gaseous BEt2, name: diethylboron / G0W0@ωB97X-D3(BJ)//ωB97X-D3(BJ) (remark: not checked against measurements) / ionization energy of occupied level 1, counted from the highest, degenerate levels grouped: 7.3 eV / ionization energy of occupied level 2, counted from the highest, degenerate levels grouped: 11.2 eV / ionization energy of occupied level 3, counted from the highest, degenerate levels grouped: 12.5 eV / ionization energy of occupied level 4, counted from the highest, degenerate levels grouped: 12.8 eV / ionization energy of occupied level 5, counted from the highest, degenerate levels grouped: 13.0 eV / ionization energy of occupied level 6, counted from the highest, degenerate levels grouped: 13.8 eV
AlH(CH₃)₂Cl* + NiCl* → AlH(CH₃)Cl* + Ni(CH₃)Cl* step on the (101̄1) surface of Ni₂Al₃ with Al termination / rev-vdW-DF2 (remark: this method puts whole depositions too far uphill) / Δ_rE for separately adsorbed species: -0.20 eV
a-GaZnO (Ga:Zn = 1:2), O atom (bonded to 1 Ga and 3 Zn; 3.22 Å from the defect) at an O vacancy (charge 0; the missing O was bonded to 1 Ga and 3 Zn; nearest metals Zn at 1.5 Å, Ga at 1.7 Å, Zn at 2.2 Å, Zn at 2.2 Å and Zn at 3.3 Å) / HSE06 on r2SCAN geometries (remark: such values missed their lab check; a learned potential made the glass; the sign means little, as η is near 1) / oxygen-17 quadrupolar coupling C_Q: 3.94 MHz
the reaction OCFO* → CFO* + O* on Ir(100) / r2SCAN+rVV10//rev-vdW-DF2 (remark: not checked against measurements) / Δ_rE for separately adsorbed species: 0.03 eV
P-on-Si substitutional center near the interface of SiO₂ with the polar basal planes of 4H-SiC, 0.8 Å inside 4H-SiC from interface 1, SiO₂/4H-SiC on the (0001) Si face / HISS (remark: one site in one model; shallow levels aren't counted) / favoured charge state with the Fermi energy at the 4H-SiC VBM: 1 e / stable charge q for a Fermi energy at the 4H-SiC conduction-band edge: -1 e
rutile (titania), Ru(Ti), M_tot = 3 μ_B at q = +1, M_tot = 2 μ_B at q = 0, metastable state at q = +1 / HISS (remark: depends on the cell's size; such barriers missed their lab check, and real ones can be far lower) / Marcus-theory energy barrier to electron capture, initial charge +1: 0.56 eV
wurtzite ZnO (P63mc), Ag on Zn's site next to Na on Zn's site, charge 0, spin 1, about Cs symmetry, nucleus: Zn with 4 O at 1.95 to 2.01 Å, 3.25 Å from the atom with the most spin, mean of 2 alike / DD-PBE0 on HSE06 geometries / eQV_zz/h (⁶⁷Zn): 11.9 MHz / N↑ − N↓ in the atom's Voronoi cell: 0.006 electrons
monoclinic ZrO2 (P21/c), Te on O's site, charge -1, spin 1/2, on the O site with 3 Zr at a mean 2.09 Å, about C1 symmetry, nucleus: O with 4 Zr at 2.14 to 2.28 Å, 2.25 Å from the atom with the most spin / hybrid DFT (HSE06) / principal component of A(¹⁷O) with the smallest absolute value: -2.43 MHz / ¹⁷O A-tensor eigenvalue of intermediate magnitude: 3.56 MHz / principal component of A(¹⁷O) with the largest absolute value: 5.35 MHz / A_iso^core(¹⁷O): 0.48 MHz
amorphous Ga2O3, Ga atom (bonded to 5 O at 1.82 to 2.21 Å), defect-free, quenched sample 7 / DFT (r2SCAN) (remark: such values missed their lab check; a learned potential made the glass; the sign means little, as η is near 1) / ⁷¹Ga C_Q: 15.8 MHz / η_Q: 0.92
the gas-phase dissociative ionization e⁻ + GaMe3(OMe2) → GaMe3 + Me2O⁺ + 2 e⁻ / CCSD(T)//ωB97X-D3(BJ) (remark: not checked against measurements) / E_th (thermochemical, 0 K): 10.51 eV
Sc in place of one Si atom 1.4 Å below the Si-terminated NiSi2(111) surface / rev-vdW-DF2 / signed vertical distance of Sc above the clean slab's top atoms: -1.34 Å / shift of Sc from its lattice site: 0.10 Å / minimum Sc–Ni interatomic distance: 2.42 Å / minimum Sc–Si interatomic distance: 2.68 Å / atoms-in-molecules (AIM) charge of scandium: 1.35 e / largest atomic displacement in the host lattice: 0.16 Å
isolated slab with 8 metal-atom layers built from bulk ferroelectric Pca21 Hf₀.₅Zr₀.₅O₂ in the (011) orientation, P_s along c, interleaved Hf and Zr atomic layers, double-sided HCl adsorption, 3 per side per 37 Å² cell / r2SCAN on r2SCAN+rVV10 geometries (remark: not checked against measurements; includes the effect of the field from its faces' net charge; it may have no barrier to the lower form; only metastable) / slab energy in excess of the bulk crystal and free HCl at 0 K, divided by the total area of both surfaces: -0.058 J/m2 / relative energy ΔE taking the bulk m-phase (P21/c) and isolated HCl at 0 K as zero: 37.5 meV per cation